Computed values

Q: What does DFT (PBEsol) give for Hf2GaN (R3m) (at 2.5 GPa)?
A: The atomic volume is 15 Å^3/atom.

Task: estimate the hybrid DFT (HSE06) result for rhombohedral Ta5 W2 (#166).
Answer: calculated VBM–CBM gap 0.0 eV

Task: estimate the MACE-MPA-0 (machine-learned potential) result for hexagonal Lu1 N2 Ta1 (#194).
Answer: frequency of the lowest Γ-point optical mode (negative values denote imaginary frequencies) 93.19 cm^-1

Task: estimate the DFT (PBEsol) result for KNa2P (Fm-3m) (remark: without LO-TO splitting).
Answer: highest-frequency Γ mode without LO–TO splitting 168 cm^-1

Q: What does optB88-vdW give for cubic Cs1 H1 Pd2 (#227)?
A: The frequency of the lowest Γ-point optical mode (negative values denote imaginary frequencies) is 63.37 cm^-1.

Task: estimate the HLE16 result for hexagonal H6 K2 Ti1 (#189) (keeping the K₂HfH₆ lattice).
Answer: ε_∞ (isotropic average) 3.966, mean long-wavelength refractive index 1.991 and optical anisotropy Δn (n_e − n_o) 0.604

Task: estimate the MACE-MPA-0 (machine-learned potential) result for trigonal Cd1 Cl2 H2 O2 Pb1 (#156).
Answer: Hill-averaged shear modulus G_H 6.96 GPa, VRH Young's modulus 18.94 GPa, single-crystal elastic constant C11 55.85 GPa, single-crystal elastic constant C12 32.28 GPa, single-crystal elastic constant C13 17.57 GPa and single-crystal elastic constant C33 15.97 GPa

Task: estimate the DFT (LDA) result for monoclinic Al3 Sr2 Zn1 (#8).
Answer: DOS within ~0.2 eV of E_F 0.442 states/eV per atom